Compound  Space group  System  Theory  Remark  Result
1T-NbS2  P-3m1  Ta substituting for Nb, 1 in 9  r2SCAN  -  density of states within about 0.4 eV of the Fermi energy 0.489 states/eV per atom
In$_6$TeS$_2$Se$_3$  #156  P$_{\mathrm{S}}$ (site 1 of 2), 25% P doping  r2SCAN+D3(BJ)  doubtful  total spin moment m$_s$ of the cell 0.167 μB; maximum local spin moment 0.060 μB
ε-InSe  -  Co$_{\mathrm{In}}$ (site 2 of 2), sublattice concentration 1/16  r2SCAN+D3(BJ)  -  cell length a 4.023 Å; unit-cell parameter c 16.54 Å; doped-site bond distance d$_{avg}$, averaged over the 4 nearest neighbours 2.447 Å; atomic volume change ΔΩ/Ω$_0$ -1.997 %
La$_2$ZrScBiSb  #44  -  SG4  -  density of states within about 0.4 eV of the Fermi energy 1.342 states/eV per atom; energy of mixing ΔE$_{mix}$ (reference states: La$_2$Sc$_2$BiSb and La$_2$Zr$_2$BiSb, both in space group I4mm) 28.62 meV/atom
Hf2PdNi3Al2  P-4m2  neutral Ni-on-Hf antisite, 32-atom cell  HSE06  -  density of states within about 0.4 eV of the Fermi energy 0.453 states/eV per atom
Nb$_2$WMo$_6$  #12  (100) face, 12.1-Å-thick slab  PBEsol  -  computed electronic band gap 0.0 eV
Y$_4$Ni$_2$AlGa  #123  -  PBEsol  -  density of states within about 0.4 eV of the Fermi energy 0.635 states/eV per atom; energy of mixing ΔE$_{mix}$ (reference states: Y$_2$NiGa and Y$_2$NiAl, both in space group P4/mmm) 5.051 meV/atom
Zr$_3$N  #167  -  r2SCAN  -  density of states within about 0.2 eV of the Fermi energy 0.758 states/eV per atom